formula & case & theory & remark & electronic spin-state splitting E$_{doublet}$ − E$_{quartet}$ [eV] \\
\hline
gaseous Rh(OH)2 & name: dihydroxorhodium & r2SCAN-D4//ωB97X-D3(BJ) & the doublet is spin-contaminated, so the true gap may differ much & 0.16 \\
gaseous Co(MeCp)(CO)⁺ & quartet, cation of: carbonyl(methylcyclopentadienyl)cobalt & ωB97M-V//ωB97X-D3(BJ) & the doublet is spin-contaminated, so the true gap may differ much; a ground state's spin is unsure & 0.09 \\
gaseous TiCpMe⁻ & quartet, anion of: (cyclopentadienyl)(methyl)titanium & PBE0-D3(BJ)//ωB97X-D3(BJ) & the doublet is spin-contaminated, so the true gap may differ much; a ground state's spin is unsure; more diffuse functions might bind the anion more & 0.18 \\
gaseous TiEt & name: ethyltitanium & r2SCAN-D4//ωB97X-D3(BJ) & the doublet is spin-contaminated, so the true gap may differ much & 0.46 \\
gaseous TaI⁺ & quartet, cation of: tantalum monoiodide & r2SCAN-D4//ωB97X-D3(BJ) & the doublet is spin-contaminated, so the true gap may differ much & 0.34 \\
gaseous Ru(CO)⁺ & quartet, cation of: carbonylruthenium & PBE0-D3(BJ)//ωB97X-D3(BJ) & the doublet is spin-contaminated, so the true gap may differ much & 0.49 \\
gaseous WF2Cl & name: chlorodifluorotungsten & r2SCAN-D4//ωB97X-D3(BJ) & the doublet is spin-contaminated, so the true gap may differ much & 0.18 \\
gaseous Nb(OMe)2 & name: dimethoxoniobium & r2SCAN-D4//ωB97X-D3(BJ) & the doublet is spin-contaminated, so the true gap may differ much & 0.44 \\
gaseous TaHF & name: fluorohydridotantalum & ωB97M-V//ωB97X-D3(BJ) & the doublet is spin-contaminated, so the true gap may differ much; a ground state's spin is unsure & 0.06 \\
gaseous Ir(dmae)⁻ & quartet, anion of: (2-dimethylaminoethoxo)iridium & r2SCAN-D4//ωB97X-D3(BJ) & a ground state's spin is unsure & 0.21 \\
gaseous OsH2⁻ & quartet, anion of: osmium dihydride & r2SCAN-D4//ωB97X-D3(BJ) & - & 0.27 \\
gaseous MoO(OH) & name: hydroxooxomolybdenum & B2GP-PLYP-D3(BJ)//ωB97X-D3(BJ) & the doublet is spin-contaminated, so the true gap may differ much & 0.55 \\
gaseous IrBr3⁺ & quartet, cation of: iridium tribromide & ωB97M-V//ωB97X-D3(BJ) & a ground state's spin is unsure & 0.03 \\
gaseous Ti(OiPr) & name: isopropoxotitanium & B2GP-PLYP-D3(BJ)//ωB97X-D3(BJ) & the doublet is spin-contaminated, so the true gap may differ much; a ground state's spin is unsure & 0.00 \\
gaseous Mo(MeCp)2⁺ & quartet, cation of: bis(methylcyclopentadienyl)molybdenum & r2SCAN-D4//ωB97X-D3(BJ) & the doublet is spin-contaminated, so the true gap may differ much & 0.46 \\
gaseous WO⁻ & quartet, anion of: tungsten monoxide & PBE0-D3(BJ)//ωB97X-D3(BJ) & the doublet is spin-contaminated, so the true gap may differ much & 0.30 \\
gaseous Rh(dmae)⁻ & quartet, anion of: (2-dimethylaminoethoxo)rhodium & PBE0-D3(BJ)//ωB97X-D3(BJ) & the doublet is spin-contaminated, so the true gap may differ much; a ground state's spin is unsure & 0.15 \\
gaseous TiH2⁻ & quartet, anion of: titanium dihydride & ωB97M-V//ωB97X-D3(BJ) & the doublet is spin-contaminated, so the true gap may differ much; a ground state's spin is unsure & 0.05 \\
gaseous IrI3⁺ & quartet, cation of: iridium triiodide & ωB97M-V//ωB97X-D3(BJ) & a ground state's spin is unsure & 0.12 \\
gaseous IrBr⁺ & quartet, cation of: iridium monobromide & B2GP-PLYP-D3(BJ)//ωB97X-D3(BJ) & the doublet is spin-contaminated, so the true gap may differ much & 0.54 \\
gaseous VOBr⁻ & quartet, anion of: bromooxovanadium & B2GP-PLYP-D3(BJ)//ωB97X-D3(BJ) & the doublet is spin-contaminated, so the true gap may differ much & 0.47 \\
gaseous PdOF & name: fluorooxopalladium & r2SCAN-D4//ωB97X-D3(BJ) & the doublet is spin-contaminated, so the true gap may differ much & 0.21 \\
gaseous Ru(C2H4)⁺ & quartet, cation of: (ethylene)ruthenium & B2GP-PLYP-D3(BJ)//ωB97X-D3(BJ) & the doublet is spin-contaminated, so the true gap may differ much & 0.60 \\
gaseous NiO2⁻ & quartet, anion of: nickel dioxide & ωB97M-V//ωB97X-D3(BJ) & the doublet is spin-contaminated, so the true gap may differ much; a ground state's spin is unsure & -0.01 \\